DFT results

CuMg30ZnO32 [P4/mmm] by r2SCAN+U -> mean Cu Bader volume 8.7 Å3, mean Mg Bader volume 4.4 Å3, mean Zn Bader volume 8.6 Å3, mean O Bader volume 13.9 Å3
CaPd2Sc [P4/mmm] by r²SCAN -> abs. cross section per particle volume (small sphere in water, 400–700 nm) 37 μm²/μm³, abs. cross section per particle volume (small sphere in water, 700–1350 nm) 4.8 μm²/μm³